Simulation summary

Calculations on a Ga atom (bonded to 4 O; 3.06 Å from the defect) at interstitial H (charge +1; as a hydroxyl; nearest metals Ga at 2.4 Å, Zn at 2.6 Å, Ga at 2.6 Å, Ga at 3.1 Å and Zn at 3.1 Å) in non-crystalline InGaZnO4 with r²SCAN (remark: not checked against measurements; a learned potential made the glass; without the cell's charged background, about 0.2 eV higher per unit of positive charge; with the core hole its sign may differ) yield an initial-state Ga 1s binding-energy shift (relative to its element's mean in the defect-free film) of 0.19 eV and an initial-state Ga 1s binding-energy shift (relative to the same atom without the defect) of 0.34 eV. With r²SCAN, we obtain for Ru migration by the vacancy mechanism in Ti2AlC in P63/mmc (on Al's site, paired with a vacancy of Al) a Bader charge of Ru (in the lowest state) of -2.51 e, a magnetic moment of Ru (in the lowest state) of 0.0 μB, a relaxation volume (in the lowest state) of -4.6 Å³, a shortest Ru-Al distance (in the lowest state) of 2.57 Å and a shortest Ru-Ti distance (in the lowest state) of 2.70 Å. Calculations on the vacancy-Sn pair (Va_O–Sn_Hf) in monoclinic HfO2 (charge -1, spin 1/2, on the O site with 3 Hf at a mean 2.08 Å, about C1 symmetry, nucleus: O with 2 Hf at 2.00 to 2.09 Å and 1 Sn at 2.12 Å, 2.12 Å from the atom with the most spin) with HSE yield a principal ¹⁷O hyperfine value (smallest in size) of -30.4 MHz, a principal ¹⁷O hyperfine value (middle in size) of -31.0 MHz, a principal ¹⁷O hyperfine value (largest in size) of -46.5 MHz and a core-polarization part of the isotropic ¹⁷O hyperfine coupling of 3.42 MHz. With LAK on r²SCAN geometries, we obtain for a Zn atom (bonded to 5 O at 1.96 to 2.32 Å) in amorphous indium gallium zinc oxide with an atomic ratio of In:Ga:Zn = 1:1:2 (non-defective cell, melt-quench realization 4) (remark: such values missed their lab check; a learned potential made the glass) a quadrupole coupling C_Q of ⁶⁷Zn of -8.3 MHz. Calculations on the pre-reactive complex for the protonolysis reaction Nb(CH3)3Cl2 + HCl → Nb(CH3)2Cl3 + CH4 in the gas phase (2S+1 = 1) with ωB97M-V//ωB97X-D3(BJ) (remark: not checked against measurements) yield an enthalpy at 298 K relative to the separated reactants of -11.9 kJ/mol. Calculations on the reaction RhCp(CO)2(g) + 19/4 H2O2(g) → Rh(s) + 3/4 CpH(g) + 13/4 CO2(g) + 5 H2O(g) with rev-vdW-DF2 (remark: this method missed its lab check, putting depositions too far uphill) yield an electronic reaction energy of -15.55 eV, a reaction free energy with each gas at 1 bar (200 °C) of -17.54 eV, a reaction free energy with each gas at 1 bar (300 °C) of -17.93 eV and a reaction free energy with each gas at 1 bar (400 °C) of -18.31 eV. Calculations on one tin atom on an unsupported, defect-free monolayer of 1T-ZrS2 (transition-state structure for through-plane migration across the sheet) with r²SCAN+rVV10 yield a deformation energy of the sheet of 4.28 eV. Calculations on an isolated pair of neutral Sb and Xe atoms (lowest electronic state found, relative to the separate atoms) with scalar-relativistic ωB97M-V (remark: not checked against measurements) yield an interaction energy (3.75 Å apart) of 0.040 eV and an interaction energy (4 Å apart) of 0.000 eV. With r²SCAN on r²SCAN+rVV10 geometries, we obtain for an F atom (bonded to Ti; F-Ti 1.76 Å) of intact adsorbed TiF4 on CoSi2(111) without adsorbates, its outer trilayer consisting of one Co plane between two Si planes (adsorbate coverage of 0.91 per nm²) a Bader charge of F (ground state) of -0.62 e, a Bader charge of F (with the core hole, counting its charge) of 0.02 e and an adsorbate's gain of Bader electrons with the core hole (which overstates the charge transfer) of 0.65. Calculations on the N-N pair (N_O–N_O) in low quartz (SiO2) (charge +1, spin 1/2, about C1 symmetry, nucleus: O with 2 Si at 1.59 to 1.64 Å, 3.59 Å from the atom with the most spin) with DD-PBE0 on HSE06 geometries yield an isotropic ¹⁷O hyperfine coupling a of -12.8 MHz, an axial ¹⁷O hyperfine coupling b (A∥ = a + 2b) of -1.85 MHz, a quadrupole coupling eQVzz/h of ¹⁷O of -5.70 MHz and a net spin on the atom (in its Voronoi cell) of 0.011 electrons. With r²SCAN+rVV10//rev-vdW-DF2, we obtain for Pt(CH2)(ads) → Pt(ads) + CH2(ads) on Pt(111) (remark: the same calculation in rev-vdW-DF2 missed its lab check) an activation barrier from the adsorbed reactant of 0.79 eV. With LC-ωPBE-D3(BJ)/SMD//B3LYP-D4 with no outer waters, we obtain for the ligand substitution [Mg(H2O)6]²⁺ + C4H4O6²⁻ ⇄ [Mg(C4H4O6)(H2O)5]⁰ + H2O in aqueous medium (ligand, in any protonation state: L-tartrate) (remark: the same calculation in ωB97M-V/SMD missed its lab check; the method's mean absolute error on like measurements is 8.8 log units) a log10 of the binding constant at 25 °C of 6.7.